{"formula": "RuCuAl2", "sg": "Cmme", "case": "+3% shear strain between [010] and [001]", "xc": "MACE-MPA-0 (machine-learned potential)", "energy relative to the unstrained cell [meV/atom]": 3.389, "shear stress [GPa]": 2.678}
{"formula": "TiTa8AlC6", "sg": "#187", "case": "-1% uniaxial strain along [11-20]", "xc": "PET-OMat-S (machine-learned potential)", "energy relative to the unstrained cell [meV/atom]": 1.338, "uniaxial stress, positive in tension [GPa]": -3.375}
{"formula": "InGaZnO4", "sg": "#160", "case": "+0.8% biaxial strain in the (0001) plane", "xc": "DFT-PBE", "energy relative to the unstrained cell [meV/atom]": 1.067, "mean in-plane stress, positive in tension [GPa]": 1.903}
{"formula": "Li2TaSbO6", "sg": "R3", "case": "-0.5% biaxial strain in the (0001) plane", "xc": "DFT (LDA)", "energy relative to the unstrained cell [meV/atom]": 0.541, "mean in-plane stress, positive in tension [GPa]": -1.305}
{"formula": "Hg3Zn2Se2Te3", "sg": "#160", "case": "-1.2% uniaxial strain along [11-20]", "xc": "DFT-PBE", "energy relative to the unstrained cell [meV/atom]": 0.493, "uniaxial stress, positive in tension [GPa]": -0.453}
{"formula": "SiGe", "sg": "#156", "case": "-1% uniaxial strain along [1-100]", "xc": "GFN1-xTB (tight binding)", "energy relative to the unstrained cell [meV/atom]": 0.803, "uniaxial stress, positive in tension [GPa]": -1.102}
{"formula": "orthorhombic tridymite (SiO2)", "sg": "#20", "case": "+2% uniaxial strain along [001], other dimensions held", "xc": "Tersoff (force field)", "energy relative to the unstrained cell [meV/atom]": 1.145, "uniaxial stress, positive in tension [GPa]": 1.170}
{"formula": "Ag2PdSn", "sg": "#6", "case": "-3% uniaxial strain along [001], other dimensions held", "xc": "MACE-MPA-0 (machine-learned potential)", "energy relative to the unstrained cell [meV/atom]": 6.783, "uniaxial stress, positive in tension [GPa]": -4.262}
{"formula": "CoNiB2", "sg": "#31", "case": "-1.5% uniaxial strain along [100]", "xc": "PET-OMat-S (machine-learned potential)", "energy relative to the unstrained cell [meV/atom]": 1.524, "uniaxial stress, positive in tension [GPa]": -4.051}
{"formula": "CdMg3S2Se2", "sg": "#35", "case": "+1.5% biaxial strain in the (001) plane, other dimensions held", "xc": "DFT-PBE", "energy relative to the unstrained cell [meV/atom]": 3.841, "mean in-plane stress, positive in tension [GPa]": 1.550}
{"formula": "GaAlN2", "sg": "#160", "case": "+6.75% shear strain between [11-20] and [1-100]", "xc": "PBEsol+D3(BJ)", "energy relative to the unstrained cell [meV/atom]": 20.23, "shear stress [GPa]": 8.863}
{"formula": "Ta3Mo2C5", "sg": "#71", "case": "+2% biaxial strain in the (100) plane, other dimensions held", "xc": "MACE-MPA-0 (machine-learned potential)", "energy relative to the unstrained cell [meV/atom]": 21.67, "mean in-plane stress, positive in tension [GPa]": 14.92}